Simulation summary

Y$_2$PtCu (Amm2) by PET-OMat-S (machine-learned potential) => polycrystalline shear modulus in the Voigt-Reuss-Hill approximation 25.89 GPa, Young's modulus (Voigt–Reuss–Hill average) 70.37 GPa, ν$_H$ 0.359, polycrystalline P-wave velocity 3.783 km s⁻¹, polycrystalline shear wave velocity 1.775 km s⁻¹, Θ$_D$ (elastic) 212.2 K
SrGeSb$_2$O$_8$ (C2/m) by MACE-MPA-0 (machine-learned potential) => polycrystalline shear modulus in the Voigt-Reuss-Hill approximation 31.40 GPa, Young's modulus (Voigt–Reuss–Hill average) 77.75 GPa, ν$_H$ 0.238, polycrystalline P-wave velocity 4.329 km s⁻¹, polycrystalline shear wave velocity 2.538 km s⁻¹, Θ$_D$ (elastic) 338.9 K
Zr$_2$RuCo$_3$ (R$\bar{3}$m) by HISS => polycrystalline shear modulus in the Voigt-Reuss-Hill approximation 51.25 GPa, Young's modulus (Voigt–Reuss–Hill average) 142.0 GPa, stiffness matrix element C11 311.5 GPa, stiffness matrix element C12 183.8 GPa, stiffness matrix element C13 148.3 GPa, stiffness matrix element C33 278.3 GPa
Cu3VS3Se (R3m) by PET-MAD-S 1.6 (machine-learned potential) => polycrystalline shear modulus in the Voigt-Reuss-Hill approximation 24.92 GPa, Young's modulus (Voigt–Reuss–Hill average) 63.15 GPa, stiffness matrix element C11 74.86 GPa, stiffness matrix element C12 25.84 GPa, stiffness matrix element C13 33.34 GPa, stiffness matrix element C33 71.45 GPa